Calculations on ZnIn2Se4 (P-42m, #111) with mBJ yield a reciprocal of the direction-averaged inverse hole effective mass of 0.469 mₑ.

Calculations on hexagonal Gd2O3 (P-3m1) with PBEsol+SOC yield a net spin moment of 2.78 μB/atom.

Calculations on Ge3C (R3m, #160) (-2.25% [11-20] uniaxial strain, lateral dimensions fixed) with PET-OMat-S (machine-learned potential) yield a strain energy per atom of 3.691 meV/atom and a uniaxial stress (tension positive) of -3.019 GPa.

With r2SCAN, we obtain for Cd3Be3Se5Te (P3m1) a mean atomic volume of 23.7 Å³ per atom.

With PBEsol+D4, we obtain for RbIBr2 (R-3m, #166) (keeping the CsIBr2 lattice) a softest optical mode frequency at q = 0 (negative if unstable) of 36.07 1/cm, an average ε∞ of 3.920, a directionally averaged long-wavelength refractive index of 1.980 and a Δn (ne − no) of 0.640.

Calculations on Ti2ZrC3 (Immm, #71) with HISS yield a mean atomic volume of 10.9 Å³ per atom.

Calculations on Sc3InO (Pmmm, #47) with PBEsol yield a DOS near EF (about ±0.2 eV) of 0.585 states/eV per atom, a polycrystalline shear modulus in the Voigt-Reuss-Hill approximation of 51.57 GPa, a Hill Young's modulus EH of 131.2 GPa, a Drude plasma energy ħω_p averaged over directions of 3.258 eV, a direction-averaged ρλ of 16.93 10⁻¹⁶ Ω m² and a VRH Poisson's ratio of 0.272.

Calculations on Cu2CdGeTe4 (I-42m, #121) with vdW-DF3-opt2 (remark: without LO-TO splitting) yield a highest-frequency Γ mode without LO–TO splitting of 216 1/cm.